Al4GaN5 (R-3m)
functional: DFT (PBEsol)
C33: 641.8 GPa
C44: 177.0 GPa
Poisson's ratio (Hill): 0.183
vL (polycrystal): 10.49 km s⁻¹
aggregate shear-wave velocity VS: 6.535 km s⁻¹
elastic Debye temperature θD: 1050 K